HSE06 predicts that MgPbZn2Se4 in I-42m, No. 121 has a formation energy from the elements of -0.82 eV per atom. PBEsol predicts that Sc5Bi4Te in Immm, No. 71 has a formation energy from the elements of -0.83 eV per atom. MACE-MPA-0 (machine-learned potential) gives CrNi6Sn in P4/mmm, No. 123 a formation energy from the elements of -0.09 eV per atom. LDA predicts that CrPt6As in P4/mmm has a formation energy from the elements of -0.06 eV per atom. PBEsol predicts that YTeS in Cm has a formation energy from the elements of -1.40 eV per atom. r2SCAN+D3(BJ) gives Si2H4O2SSe in Pc a formation energy from the elements of -0.50 eV per atom. N12 predicts that LaScSb in I4/mmm, No. 139 has a formation energy from the elements of -0.90 eV per atom. TM gives BaSrMnVO6 in F-43m (remark: doubtful) a formation energy from the elements of -2.66 eV per atom. OFR2 gives UMo2 in Cmcm (remark: doubtful: it includes the strain energy of another functional's geometry) a formation energy from the elements of 0.32 eV per atom. BEEF-vdW gives Pt2Ni9Ge in I4/mmm, No. 139 (I4/mmm ordering, 67% unlike pairs) (remark: doubtful: it includes the strain energy of another functional's geometry) a formation energy from the elements of -0.11 eV per atom. optB88-vdW gives NbRu5Ge4 in P4/mmm (remark: doubtful: it includes the strain energy of another functional's geometry) a formation energy from the elements of -0.06 eV per atom. MACE-MPA-0 (machine-learned potential) gives Fe3As in P6_3/mmc, No. 194 a formation energy from the elements of 0.02 eV per atom.